Relaxed structures from a DFT study of interstitial Co at the perfect screw dislocation in Si (Fd-3m)

They can include metastable forms and reference structures, such as a clean host or a free molecule. Learned potentials proposed many of the starting structures, and made any amorphous part.

The defect in the dipole's cell (CoSi576, charge +1, net moment 2 μB), relaxed in r2SCAN:
577
Lattice="20.3435 -18.8596 1.9249 19.8426 18.8596 -1.9245 0 0 15.3992" pbc="T T T"
Si 28.876 9.835 -0.917
Si 26.633 6.733 -0.679
Si 13.281 8.966 -0.7
Si 26.646 9.082 -0.697
Si 13.278 6.61 -0.629
Si 15.501 9.77 -0.558
Si 24.411 13.012 -0.566
Si 17.76 5.874 -0.458
Si 24.421 5.926 -0.494
Si 19.97 9.038 -0.49
Si 22.191 9.845 -0.52
Si 15.502 12.128 -0.539
Si 22.189 12.203 -0.485
Si 17.721 12.93 -0.46
Si 24.426 3.57 -0.365
Si 19.977 6.682 -0.437
Si 22.219 2.761 -0.281
Si 17.788 3.52 -0.313
Si 17.705 15.285 -0.345
Si 19.917 16.101 -0.313
Si 19.862 18.453 -0.079
Si 13.571 -0.455 0.048
Si 26.664 -0.377 0.04
Si 15.735 0.362 -0.027
Si 39.079 0.382 -0.028
Si 30.879 3.667 0.029
Si 5.604 0.444 0.07
Si 34.546 3.452 0.098
Si 28.787 0.524 0.331
Si 5.494 2.788 0.343
Si 24.638 -3.51 0.398
Si 13.503 -2.813 0.36
Si 26.859 -2.703 0.539
Si 11.318 -3.701 0.647
Si 7.725 3.511 0.598
Si 11.302 -6.02 0.728
Si 7.714 5.886 0.694
Si 29.138 -6.664 0.827
Si 9.927 6.656 1.042
Si 29.936 6.839 1.012
Si 9.925 9.021 0.96
Si 29.979 9.156 1.009
Si 9.046 -6.67 1.059
Si 31.352 -5.887 1.158
Si 31.319 -3.504 1.234
Si 12.159 9.77 1.176
Co 32.154 1.929 1.282
Si 12.208 2.677 1.346
Si 14.409 5.844 1.342
Si 27.712 6.039 1.26
Si 25.535 9.86 1.271
Si 25.541 12.222 1.315
Si 14.362 12.955 1.342
Si 6.766 -2.661 1.377
Si 33.527 -2.716 1.435
Si 27.555 3.718 1.409
Si 16.631 6.642 1.441
Si 23.31 6.71 1.439
Si 16.626 8.998 1.38
Si 23.311 9.067 1.392
Si 18.845 9.803 1.432
Si 4.548 -3.485 1.493
Si 14.427 3.486 1.493
Si 21.095 5.902 1.499
Si 18.841 12.158 1.459
Si 21.058 12.965 1.46
Si 10.29 -0.55 1.599
Si 18.909 2.732 1.647
Si 25.431 2.79 1.619
Si 21.117 3.545 1.637
Si 21.036 15.319 1.584
Si 33.459 -0.312 1.698
Si 35.718 0.366 1.838
Si 23.319 -0.394 1.934
Si 2.207 0.416 1.885
Si 12.408 0.353 1.882
Si 18.986 0.382 1.911
Si 25.479 0.426 1.869
Si 16.78 -0.433 1.957
Si 6.685 -0.336 2.016
Si 19.189 -16.126 2.142
Si 35.566 2.701 2.108
Si 21.393 -15.306 2.181
Si 21.268 -3.549 2.211
Si 16.831 -2.786 2.187
Si 21.355 -12.951 2.317
Si 19.081 -6.709 2.335
Si 21.299 -5.902 2.346
Si 14.619 -3.587 2.291
Si 23.477 -2.734 2.259
Si 4.373 3.576 2.27
Si 14.658 -13.054 2.444
Si 16.884 -12.236 2.356
Si 23.572 -12.147 2.396
Si 16.869 -9.874 2.417
Si 23.566 -9.79 2.433
Si 19.092 -9.066 2.373
Si 14.631 -5.941 2.422
Si 25.786 -6.628 2.509
Si 10.155 -2.771 2.514
Si 12.401 -9.076 2.641
Si 25.785 -8.983 2.57
Si 12.415 -6.73 2.641
Si 28.027 -3.493 2.581
Si 8.823 2.87 2.643
Si 30.919 3.663 2.59
Si 28.022 -5.862 2.694
Si 31.092 5.993 2.826
Si 8.718 0.565 2.922
Si 28.77 0.583 2.854
Si 11.061 5.851 3.035
Si 28.859 9.894 2.986
Si 32.5 -6.734 3.08
Si 7.93 -5.858 3.056
Si 13.275 9.002 3.149
Si 7.946 -3.491 3.157
Si 30.234 -2.759 3.197
Si 28.769 2.891 3.201
Si 11.068 3.485 3.178
Si 13.284 6.638 3.223
Si 26.621 6.752 3.232
Si 26.637 9.106 3.194
Si 15.499 9.793 3.274
Si 22.188 9.838 3.329
Si 15.49 12.155 3.279
Si 24.408 13.002 3.276
Si 34.684 -3.526 3.363
Si 17.755 5.864 3.39
Si 24.409 5.942 3.377
Si 19.972 6.675 3.413
Si 19.969 9.031 3.358
Si 22.188 12.194 3.362
Si 17.715 12.942 3.381
Si 36.916 -2.775 3.502
Si 3.402 -2.719 3.472
Si 15.565 2.696 3.477
Si 17.78 3.509 3.536
Si 24.381 3.588 3.54
Si 17.695 15.298 3.491
Si 19.909 16.108 3.531
Si 22.195 2.764 3.607
Si 36.881 -0.423 3.726
Si 26.743 -0.344 3.743
Si 3.254 -0.379 3.797
Si 15.607 0.355 3.833
Si 22.279 0.412 3.849
Si 32.453 0.427 3.773
Si 39.088 0.389 3.789
Si 19.847 18.458 3.782
Si 13.382 -0.459 3.932
Si 20.092 -0.408 3.868
Si 5.417 0.437 3.884
Si 22.509 -16.094 4.078
Si 17.978 -15.339 4.051
Si 17.946 -3.575 4.127
Si 20.155 -2.76 4.107
Si 30.368 -0.537 4.123
Si 34.491 3.505 4.143
Si 20.229 -12.184 4.25
Si 24.625 -3.493 4.245
Si 13.491 -2.803 4.21
Si 5.489 2.795 4.19
Si 18.006 -12.989 4.258
Si 24.692 -12.93 4.323
Si 20.216 -9.826 4.299
Si 22.44 -9.022 4.342
Si 15.75 -6.73 4.332
Si 22.432 -6.663 4.295
Si 17.968 -5.929 4.255
Si 32.248 2.755 4.3
Si 13.521 -12.25 4.433
Si 15.752 -9.089 4.359
Si 24.654 -5.855 4.391
Si 26.844 -2.671 4.365
Si 26.913 -12.149 4.497
Si 13.531 -9.892 4.505
Si 26.911 -9.794 4.511
Si 11.259 -3.52 4.464
Si 7.67 3.686 4.482
Si 11.261 -5.892 4.57
Si 7.673 6.005 4.558
Si 29.143 -6.683 4.681
Si 29.139 -9.042 4.756
Si 29.981 6.716 4.818
Si 9.929 9.025 4.811
Si 30.002 9.066 4.836
Si 9.035 -6.619 4.948
Si 9.924 6.667 4.887
Si 31.395 -6.013 4.994
Si 31.403 -3.691 5.057
Si 27.771 5.915 5.104
Si 12.157 9.776 5.052
Si 25.515 9.889 5.135
Si 6.778 -2.696 5.201
Si 12.22 2.648 5.224
Si 27.745 3.542 5.239
Si 14.408 5.833 5.188
Si 16.624 9.001 5.216
Si 25.523 12.241 5.178
Si 14.382 12.91 5.204
Si 4.556 -3.502 5.332
Si 33.582 -2.778 5.309
Si 14.437 3.47 5.347
Si 16.63 6.642 5.285
Si 23.299 6.718 5.303
Si 23.301 9.074 5.252
Si 18.847 9.804 5.277
Si 18.843 12.161 5.299
Si 21.063 12.97 5.305
Si 8.7 0.531 5.442
Si 25.534 2.789 5.447
Si 21.085 5.907 5.356
Si 21.045 15.327 5.422
Si 18.891 2.734 5.506
Si 21.094 3.553 5.507
Si 33.662 -0.408 5.6
Si 6.581 -0.371 5.72
Si 18.964 0.382 5.742
Si 25.669 0.443 5.69
Si 35.837 0.371 5.704
Si 16.776 -0.438 5.763
Si 23.449 -0.378 5.778
Si 2.21 0.415 5.775
Si 19.129 -16.121 5.95
Si 12.305 0.324 5.878
Si 21.357 -15.313 6.002
Si 16.822 -2.788 6.028
Si 35.658 2.709 6.007
Si 14.613 -3.597 6.137
Si 21.281 -3.535 6.065
Si 23.497 -2.72 6.119
Si 4.366 3.573 6.109
Si 21.353 -12.96 6.162
Si 16.88 -12.21 6.208
Si 23.573 -12.157 6.244
Si 19.096 -9.053 6.226
Si 19.088 -6.697 6.189
Si 21.308 -5.89 6.198
Si 14.655 -13.006 6.314
Si 16.873 -9.854 6.27
Si 23.563 -9.801 6.28
Si 14.63 -5.951 6.263
Si 8.832 2.755 6.348
Si 25.79 -9.018 6.413
Si 12.406 -6.73 6.442
Si 25.782 -6.656 6.351
Si 28.003 -3.503 6.4
Si 12.402 -9.088 6.46
Si 28.007 -5.87 6.535
Si 10.164 -2.881 6.511
Si 31.102 3.498 6.474
Si 30.365 -0.571 6.647
Si 31.132 5.864 6.637
Si 10.27 -0.575 6.782
Si 28.882 9.83 6.817
Si 7.908 -5.839 6.937
Si 30.254 -2.882 6.905
Si 11.043 5.845 6.878
Si 32.502 -6.729 6.976
Si 11.035 3.477 6.999
Si 26.64 6.739 7.031
Si 13.282 8.964 6.995
Si 26.647 9.087 7.013
Si 7.914 -3.48 7.051
Si 28.904 2.778 7.145
Si 13.278 6.609 7.067
Si 15.504 9.762 7.124
Si 15.51 12.114 7.131
Si 24.406 13.016 7.144
Si 34.72 -3.597 7.217
Si 17.757 5.88 7.245
Si 24.429 5.931 7.216
Si 19.967 9.041 7.213
Si 22.187 9.849 7.188
Si 22.183 12.207 7.219
Si 17.725 12.925 7.23
Si 3.42 -2.72 7.312
Si 15.577 2.705 7.341
Si 19.975 6.685 7.271
Si 17.715 15.279 7.337
Si 36.93 -2.79 7.36
Si 22.232 2.766 7.443
Si 17.784 3.525 7.398
Si 24.442 3.576 7.371
Si 19.924 16.098 7.376
Si 32.411 0.332 7.503
Si 36.901 -0.442 7.606
Si 19.876 18.449 7.604
Si 3.386 -0.377 7.652
Si 20.077 -0.406 7.696
Si 26.662 -0.371 7.724
Si 15.735 0.363 7.676
Si 22.283 0.412 7.656
Si 39.087 0.384 7.656
Si 13.572 -0.455 7.751
Si 5.609 0.439 7.765
Si 22.497 -16.091 7.909
Si 18.033 -15.335 7.921
Si 17.939 -3.567 7.975
Si 20.15 -2.756 7.954
Si 28.782 0.54 7.988
Si 5.497 2.784 8.03
Si 34.537 3.472 8.015
Si 18.012 -12.984 8.103
Si 20.231 -12.179 8.095
Si 20.221 -9.825 8.147
Si 22.434 -6.665 8.144
Si 17.963 -5.924 8.105
Si 24.639 -3.508 8.096
Si 13.504 -2.814 8.062
Si 24.692 -12.932 8.179
Si 15.75 -9.084 8.215
Si 22.442 -9.021 8.19
Si 15.744 -6.727 8.185
Si 24.657 -5.866 8.236
Si 26.86 -2.699 8.234
Si 32.325 2.638 8.234
Si 13.521 -12.23 8.296
Si 11.319 -3.703 8.35
Si 7.726 3.508 8.29
Si 26.907 -12.131 8.393
Si 13.522 -9.866 8.359
Si 26.906 -9.781 8.386
Si 11.305 -6.023 8.432
Si 7.712 5.882 8.391
Si 29.14 -6.677 8.525
Si 29.142 -9.04 8.606
Si 9.926 6.65 8.741
Si 30.025 6.648 8.658
Si 9.922 9.012 8.659
Si 30.028 9.015 8.682
Si 9.051 -6.673 8.783
Si 31.358 -5.914 8.857
Si 31.359 -3.543 8.936
Si 27.765 6.006 8.937
Si 12.158 9.754 8.877
Si 12.202 2.676 9.047
Si 27.782 3.69 9.047
Si 14.405 5.845 9.043
Si 25.542 9.854 8.981
Si 25.541 12.218 9.021
Si 14.392 12.867 9.045
Si 33.607 -2.856 9.148
Si 6.763 -2.662 9.089
Si 16.626 6.648 9.142
Si 23.321 6.708 9.149
Si 16.619 9.005 9.08
Si 23.314 9.066 9.098
Si 18.84 9.806 9.133
Si 4.543 -3.482 9.198
Si 14.42 3.487 9.195
Si 21.102 5.903 9.205
Si 18.835 12.16 9.16
Si 21.052 12.969 9.163
Si 10.287 -0.551 9.303
Si 25.588 2.793 9.291
Si 21.03 15.322 9.285
Si 33.545 -0.527 9.381
Si 18.917 2.736 9.356
Si 21.131 3.547 9.353
Si 35.751 0.338 9.533
Si 23.338 -0.383 9.634
Si 2.218 0.415 9.575
Si 12.405 0.352 9.584
Si 18.987 0.384 9.616
Si 25.506 0.432 9.568
Si 16.781 -0.434 9.66
Si 6.682 -0.336 9.722
Si 19.2 -16.123 9.793
Si 21.4 -15.302 9.849
Si 35.776 2.69 9.809
Si 21.275 -3.542 9.91
Si 16.83 -2.787 9.888
Si 21.352 -12.95 10.011
Si 19.086 -6.702 10.035
Si 21.304 -5.896 10.045
Si 14.618 -3.593 9.993
Si 23.486 -2.726 9.957
Si 4.383 3.576 9.955
Si 16.885 -12.221 10.059
Si 23.57 -12.147 10.092
Si 16.875 -9.864 10.12
Si 23.565 -9.79 10.13
Si 19.097 -9.059 10.074
Si 14.63 -5.949 10.123
Si 14.662 -13.028 10.16
Si 25.786 -6.631 10.206
Si 10.153 -2.774 10.216
Si 12.414 -9.097 10.341
Si 25.785 -8.986 10.268
Si 12.416 -6.747 10.342
Si 28.036 -3.503 10.27
Si 8.815 2.869 10.343
Si 28.024 -5.87 10.389
Si 31.211 3.449 10.397
Si 28.807 0.56 10.503
Si 31.177 5.816 10.519
Si 8.714 0.564 10.626
Si 11.058 5.849 10.737
Si 28.906 9.791 10.672
Si 32.506 -6.757 10.783
Si 7.935 -5.872 10.773
Si 7.947 -3.499 10.868
Si 30.253 -2.792 10.88
Si 28.953 2.849 10.889
Si 11.061 3.483 10.879
Si 13.281 6.635 10.926
Si 26.668 6.714 10.921
Si 13.273 8.997 10.856
Si 26.662 9.071 10.887
Si 15.499 9.779 10.992
Si 22.185 9.84 11.03
Si 15.495 12.135 11.01
Si 24.404 13.002 10.977
Si 34.748 -3.655 11.055
Si 17.751 5.869 11.091
Si 24.445 5.927 11.072
Si 19.97 6.677 11.112
Si 19.965 9.034 11.059
Si 22.183 12.197 11.064
Si 17.716 12.933 11.091
Si 36.945 -2.811 11.2
Si 3.396 -2.716 11.175
Si 15.559 2.696 11.176
Si 17.773 3.512 11.234
Si 24.485 3.572 11.219
Si 17.699 15.287 11.206
Si 19.909 16.104 11.242
Si 22.263 2.765 11.299
Si 36.926 -0.458 11.406
Si 26.78 -0.346 11.433
Si 32.594 0.208 11.416
Si 3.249 -0.376 11.5
Si 15.603 0.353 11.532
Si 22.296 0.414 11.549
Si 39.123 0.373 11.482
Si 19.849 18.454 11.495
Si 13.379 -0.464 11.632
Si 20.104 -0.404 11.568
Si 5.412 0.44 11.587
Si 22.525 -16.094 11.751
Si 18.118 -15.339 11.751
Si 17.95 -3.573 11.827
Si 20.162 -2.757 11.807
Si 30.414 -0.565 11.755
Si 34.74 3.484 11.786
Si 24.634 -3.491 11.94
Si 13.488 -2.809 11.91
Si 5.479 2.798 11.891
Si 18.018 -12.989 11.957
Si 24.692 -12.931 12.018
Si 20.236 -12.177 11.95
Si 20.223 -9.821 11.999
Si 22.445 -9.017 12.041
Si 15.754 -6.732 12.035
Si 22.436 -6.659 11.994
Si 17.972 -5.928 11.956
Si 32.648 2.492 11.976
Si 13.546 -12.25 12.148
Si 15.759 -9.089 12.066
Si 24.659 -5.853 12.088
Si 26.855 -2.674 12.052
Si 26.913 -12.152 12.194
Si 13.541 -9.896 12.216
Si 26.908 -9.798 12.209
Si 11.257 -3.532 12.162
Si 7.663 3.686 12.183
Si 11.263 -5.908 12.267
Si 7.671 6.005 12.259
Si 29.139 -6.694 12.379
Si 29.136 -9.05 12.455
Si 9.926 9.025 12.513
Si 30.037 8.958 12.549
Si 9.057 -6.69 12.638
Si 30.047 6.559 12.56
Si 9.922 6.667 12.588
Si 31.391 -6.035 12.694
Si 31.404 -3.719 12.754
Si 27.8 5.881 12.813
Si 12.155 9.776 12.758
Si 25.524 9.876 12.819
Si 6.772 -2.69 12.9
Si 12.214 2.647 12.924
Si 27.872 3.517 12.944
Si 14.406 5.832 12.89
Si 16.623 8.999 12.932
Si 23.307 9.067 12.942
Si 25.528 12.229 12.867
Si 14.377 12.905 12.939
Si 4.551 -3.5 13.034
Si 33.635 -2.943 12.982
Si 14.431 3.469 13.047
Si 21.09 5.905 13.047
Si 16.627 6.64 12.992
Si 23.307 6.71 12.987
Si 18.845 9.804 12.981
Si 18.842 12.161 13.009
Si 21.061 12.971 13.009
Si 8.695 0.533 13.145
Si 21.043 15.327 13.132
Si 33.774 -0.632 13.226
Si 18.899 2.733 13.19
Si 25.622 2.778 13.153
Si 21.108 3.549 13.179
Si 6.575 -0.367 13.423
Si 35.885 0.324 13.38
Si 18.965 0.381 13.436
Si 25.701 0.432 13.388
Si 16.776 -0.439 13.46
Si 23.468 -0.377 13.477
Si 2.209 0.415 13.484
Si 19.239 -16.134 13.639
Si 12.302 0.323 13.576
Si 21.43 -15.313 13.699
Si 16.821 -2.79 13.727
Si 35.857 2.681 13.651
Si 14.611 -3.601 13.836
Si 21.288 -3.533 13.764
Si 23.506 -2.72 13.815
Si 4.369 3.576 13.823
Si 21.365 -12.959 13.86
Si 16.889 -12.217 13.918
Si 23.581 -12.153 13.943
Si 19.102 -9.053 13.927
Si 19.092 -6.697 13.889
Si 21.312 -5.889 13.897
Si 14.669 -13.035 14.023
Si 16.88 -9.859 13.975
Si 23.567 -9.798 13.98
Si 14.627 -5.957 13.963
Si 25.792 -9.017 14.112
Si 12.403 -6.74 14.144
Si 25.78 -6.656 14.051
Si 27.992 -3.507 14.092
Si 8.826 2.756 14.051
Si 12.402 -9.1 14.161
Si 28.004 -5.872 14.233
Si 10.164 -2.883 14.206
Si 30.307 -0.574 14.262
Si 32.604 2.535 14.387
Si 10.268 -0.578 14.478
Si 7.913 -5.855 14.608
Si 30.236 -2.879 14.582
Si 11.042 5.846 14.579
Si 31.113 5.904 14.57
Si 32.496 -6.728 14.686
Si 7.915 -3.491 14.734
Si 11.032 3.478 14.701
Si 32.428 0.224 14.932
Si 34.709 -3.599 14.966
Si 3.417 -2.719 15.016
Si 15.579 2.704 15.033
Si 28.752 2.792 15.039
Si 36.924 -2.797 15.075
Si 36.893 -0.449 15.321
Si 22.282 0.408 15.347
Si 3.381 -0.375 15.361
Si 20.076 -0.409 15.391
Si 22.504 -16.092 15.634
Si 18.173 -15.338 15.604
Si 17.938 -3.57 15.673
Si 20.15 -2.76 15.651
Si 18.034 -12.99 15.802
Si 20.246 -12.176 15.796
Si 20.227 -9.823 15.848
Si 22.435 -6.665 15.845
Si 17.961 -5.927 15.804
Si 24.694 -12.928 15.882
Si 15.745 -9.091 15.915
Si 22.447 -9.02 15.89
Si 15.741 -6.731 15.885
Si 24.657 -5.866 15.937
Si 13.505 -12.241 16.015
Si 26.908 -12.127 16.095
Si 13.512 -9.87 16.062
Si 26.908 -9.776 16.088
Si 29.143 -9.03 16.308
